Calculated properties

Compound  Symmetry  System  Method  Remark  e²qQ/h of ⁴⁵Sc [MHz]
monoclinic HfO2  #14  Sn_Hf–Sc_Hf complex, charge 0, spin 1/2, about C1 symmetry, nucleus: Sc with 7 O at 2.05 to 2.34 Å, part of the defect, 2.19 Å from the atom with the most spin  DD-PBE0 on HSE06 geometries  not checked against measurements  -16.7